Task: estimate the r²SCAN result for Ta5Fe4Ru (space group P4/mmm).
Answer: density of states at the Fermi energy 0.57 per eV per atom

Task: estimate the r²SCAN result for Au7Al2Sn2 (space group P-1).
Answer: density of states at the Fermi energy 0.32 per eV per atom

Task: estimate the r²SCAN result for Ti2MoAl3 (space group Cmmm).
Answer: density of states at the Fermi energy 0.57 per eV per atom

Q: What does r²SCAN give for hexagonal InZnHo (space group P6₃/mmc, hexagonal)?
A: The density of states at the Fermi energy is 0.58 per eV per atom.

Q: What does r²SCAN give for orthorhombic PtNi₃ (space group Pnma, orthorhombic)?
A: The density of states at the Fermi energy is 0.73 per eV per atom.

Q: What does r²SCAN give for Zr4InC2Sb (space group P-6m2)?
A: The density of states at the Fermi energy is 0.34 per eV per atom.

Q: What does r2SCAN+rVV10 give for rhombohedral Bi₂HfSr (space group R-3m, rhombohedral)?
A: The density of states at the Fermi energy is 0.18 per eV per atom.

Q: What does r²SCAN give for tetragonal Ni₄Co₁₅Fe (space group P4/mmm, tetragonal)?
A: The density of states at the Fermi energy is 0.81 per eV per atom.

Task: estimate the r²SCAN result for tetragonal Ba₅Si₃F (space group I4/mcm, tetragonal).
Answer: density of states at the Fermi energy 0.63 per eV per atom

Task: estimate the r²SCAN result for tetragonal Ir₄MgLa₂Sb₃ (space group P-4m2, tetragonal).
Answer: density of states at the Fermi energy 0.41 per eV per atom

Task: estimate the r2SCAN+rVV10 result for monoclinic HfCe₂Rb₃Se₆ (space group C2/m, monoclinic).
Answer: density of states at the Fermi energy 0.51 per eV per atom

Q: What does r²SCAN give for orthorhombic CdAu₃Rb₄ (space group Pmm2, orthorhombic)?
A: The density of states at the Fermi energy is 0.30 per eV per atom.

Task: estimate the r²SCAN result for rhombohedral Al₅Zn₁₂La₂ (space group R-3m, rhombohedral).
Answer: density of states at the Fermi energy 0.32 per eV per atom

Q: What does r²SCAN give for B2 YCd (space group Pm-3m)?
A: The density of states at the Fermi energy is 0.82 per eV per atom.

Task: estimate the r²SCAN result for tetragonal PtRu₂Hf₃ (space group P4/mmm, tetragonal).
Answer: density of states at the Fermi energy 0.58 per eV per atom

Q: What does r²SCAN give for hexagonal Ga₆Ni₄La (space group P-6m2, hexagonal)?
A: The density of states at the Fermi energy is 0.49 per eV per atom.